Calculations on the As3 Ti4(110) surface (I-43d) with GGA-PBEsol yield an E_surf of 1.7 J/m².
Calculations on the Gd(C6H4O3N)(SO4)·2H2O(10-1) surface (P-1) with r2SCAN+rVV10 (remark: perhaps lowered by a distortion) yield an E_surf of 0.4 J/m².
Calculations on the Al2 Pd1(110) surface (Fm-3m) with r²SCAN yield an E_surf of 1.4 J/m².
With r²SCAN, we obtain for the Bi1 Cu1 Sr1(11-24) surface (P63/mmc) an E_surf of 0.6 J/m².
Calculations on the B10 F12(211) surface (I41/a) with r2SCAN+rVV10 yield an E_surf of 0.1 J/m².
With r²SCAN, we obtain for the (120) surface of K3AuGe4 (Pmmn) (remark: perhaps lowered by a distortion) an E_surf of 0.3 J/m².
Calculations on the KSbO3-type Bi3Ru3O11(100) surface with r²SCAN yield an E_surf of 0.9 J/m².
With r²SCAN, we obtain for the Ge1 Ni2(10-12) surface (P63/mmc) (spin-restricted) an E_surf of 1.6 J/m².
Calculations on the Ge2 K2 O7 Zr1(001) surface (C2/c) with r²SCAN yield an E_surf of 1.0 J/m².
Calculations on the Ga2 Te5(101) surface (I4/m) with r2SCAN+rVV10 yield an E_surf of 0.4 J/m².
Calculations on the chalcopyrite BeSnAs2(213) surface (I-42d) with r²SCAN (remark: may be polar) yield an E_surf of 1.0 J/m².
Calculations on the Dy1 Mg1(310) surface (Pm-3m) with r²SCAN yield an E_surf of 1.1 J/m².
Calculations on the Hf4 Nb1 Sc1 Si4(100) surface (Pm) with r²SCAN yield an E_surf of 2.1 J/m².
With r²SCAN, we obtain for the Cu1 Hf3 Si3(20-1) surface (C2/m) an E_surf of 1.9 J/m².
With r²SCAN, we obtain for the (131) surface of Ce3OsSi (Fmmm) an E_surf of 1.0 J/m².
With r²SCAN, we obtain for the Au1 Cs3 Sn4(120) surface (Pmmn) (remark: may be polar) an E_surf of 0.2 J/m².